bond scission of adsorbed CH2CHCCH that gives CHCHCCH* and H* on ruthenium (10-11)
functional: harmonic transition-state theory on r²SCAN+rVV10//rev-vdW-DF2
remark: the same calculation in rev-vdW-DF2 missed its lab check on barriers
log10 of the forward rate constant in s⁻¹ (200 °C): 11.2
log10 of the forward rate constant in s⁻¹ (300 °C): 11.5
log10 of the forward rate constant in s⁻¹ (400 °C): 11.8
log10 of the backward rate constant in s⁻¹ (300 °C, per site at unit coverages): 6.4
log10 of the reaction probability per collision from the gas (300 °C): 0.0

step with initial state cyclo[C(C)CCHCHCH]* and final state CCHCHCHCC* on Rh (111)
functional: harmonic transition-state theory on rev-vdW-DF2
remark: this method missed its lab check on barriers
log10 of the forward rate constant in s⁻¹ (200 °C): 6.2
log10 of the forward rate constant in s⁻¹ (300 °C): 7.6
log10 of the forward rate constant in s⁻¹ (400 °C): 8.5
log10 of the backward rate constant in s⁻¹ (300 °C): 3.6

reaction Al(N(CH3)2)(Cp)* → Al(N(CH3)2)* + (Cp)* on Al-terminated γ-TiAl(110)
functional: harmonic transition-state theory on r²SCAN+rVV10//rev-vdW-DF2
remark: the same calculation in rev-vdW-DF2 missed its lab check on barriers; the slab's lower magnetic state isn't used
log10 of the forward rate constant in s⁻¹ (200 °C): 4.0
log10 of the forward rate constant in s⁻¹ (300 °C): 5.7
log10 of the forward rate constant in s⁻¹ (400 °C): 6.9
log10 of the backward rate constant in s⁻¹ (300 °C, per site at unit coverages): 12.0

the reaction cyclo[C(CCH)CCHCHCHCH]* → cyclo[C(C)CCHCHCHCH]* + CH* on Mo(110)
functional: harmonic transition-state theory on rev-vdW-DF2
remark: this method missed its lab check on barriers
log10 of the forward rate constant in s⁻¹ (200 °C): 1.8
log10 of the forward rate constant in s⁻¹ (300 °C): 3.8
log10 of the forward rate constant in s⁻¹ (400 °C): 5.2
log10 of the backward rate constant in s⁻¹ (300 °C, per site at unit coverages): 2.7

H loss from SiHN(C(CH3)(NCH3))(CH3)* to give SiN(C(CH3)(NCH3))(CH3)* + H* on the Co/Si-terminated (100) facet of CoSi
functional: harmonic transition-state theory on optB88-vdW//rev-vdW-DF2
remark: the same calculation in rev-vdW-DF2 missed its lab check on barriers
log10 of the forward rate constant in s⁻¹ (200 °C): 10.5
log10 of the forward rate constant in s⁻¹ (300 °C): 10.9
log10 of the forward rate constant in s⁻¹ (400 °C): 11.3
log10 of the backward rate constant in s⁻¹ (300 °C, per site at unit coverages): 13.1

the reaction CH3OH* → CH3O* + H* on Si-terminated hexagonal MoSi2(10-11)
functional: harmonic transition-state theory on r²SCAN+rVV10//rev-vdW-DF2
remark: the same calculation in rev-vdW-DF2 missed its lab check on barriers
log10 of the forward rate constant in s⁻¹ (200 °C): 10.6
log10 of the forward rate constant in s⁻¹ (300 °C): 11.0
log10 of the forward rate constant in s⁻¹ (400 °C): 11.2
log10 of the backward rate constant in s⁻¹ (300 °C, per site at unit coverages): -1.4
log10 of the reaction probability per collision from the gas (300 °C): -0.1

surface reaction CH3CH2OH* + I* ⟶ CH3CH2O* + HI* on the Cu(111) slab
functional: harmonic transition-state theory on RPBE//rev-vdW-DF2
remark: only an estimate, as no saddle converged
log10 of the forward rate constant in s⁻¹ (200 °C, per site at unit coverages): -5.2
log10 of the forward rate constant in s⁻¹ (300 °C, per site at unit coverages): -2.1
log10 of the forward rate constant in s⁻¹ (400 °C, per site at unit coverages): 0.1
log10 of the backward rate constant in s⁻¹ (300 °C, per site at unit coverages): 10.8

reaction Ir(MeCp)(chd)* → Ir(cyclo[CH2CHCHCHCHCH])(MeCp)* + H* on Ir(111) precovered with 5.0 O per nm², 1.61 nm² cell, chd: 1,3-cyclohexadiene
functional: harmonic transition-state theory on RPBE//rev-vdW-DF2
remark: may be too fast, as any rise to the separated fragments isn't counted; the reactant is unbound in this method, so this means little
log10 of the forward rate constant in s⁻¹ (200 °C): 13.0
log10 of the forward rate constant in s⁻¹ (300 °C): 13.1
log10 of the forward rate constant in s⁻¹ (400 °C): 13.1

surface decomposition of CH3CCH2* to CH3CCH* + H* on the Si termination of TiSi2(111) in the C54 phase
functional: harmonic transition-state theory on optB88-vdW//rev-vdW-DF2
remark: the same calculation in rev-vdW-DF2 missed its lab check on barriers
log10 of the forward rate constant in s⁻¹ (200 °C): 7.5
log10 of the forward rate constant in s⁻¹ (300 °C): 8.5
log10 of the forward rate constant in s⁻¹ (400 °C): 9.2
log10 of the backward rate constant in s⁻¹ (300 °C, per site at unit coverages): 6.7

dissociation of adsorbed CH3C(C)CH2 into adsorbed CH2CC and CH3 on the Al-terminated RuAl(100) surface
functional: harmonic transition-state theory on optB88-vdW//rev-vdW-DF2
remark: the same calculation in rev-vdW-DF2 missed its lab check on barriers; a stray imaginary mode, so a lower structure may lie near
log10 of the forward rate constant in s⁻¹ (200 °C): -0.8
log10 of the forward rate constant in s⁻¹ (300 °C): 1.7
log10 of the forward rate constant in s⁻¹ (400 °C): 3.4
log10 of the backward rate constant in s⁻¹ (300 °C, per site at unit coverages): 2.3

the reaction cyclo[CCCH2CHCHCHCHCH]* → cyclo[CCCH2CCHCHCHCH]* + H* on Al/Ir-terminated IrAl(110)
functional: harmonic transition-state theory on rev-vdW-DF2
remark: this method missed its lab check on barriers
log10 of the forward rate constant in s⁻¹ (200 °C): 0.1
log10 of the forward rate constant in s⁻¹ (300 °C): 2.4
log10 of the forward rate constant in s⁻¹ (400 °C): 4.0
log10 of the backward rate constant in s⁻¹ (300 °C, per site at unit coverages): 6.8

the reaction CH3CHCH* → CH2CHCH* + H* on Si-terminated CoSi2(111)
functional: harmonic transition-state theory on optB88-vdW//rev-vdW-DF2
remark: the same calculation in rev-vdW-DF2 missed its lab check on barriers
log10 of the forward rate constant in s⁻¹ (200 °C): 1.4
log10 of the forward rate constant in s⁻¹ (300 °C): 3.4
log10 of the forward rate constant in s⁻¹ (400 °C): 4.9
log10 of the backward rate constant in s⁻¹ (300 °C, per site at unit coverages): 5.3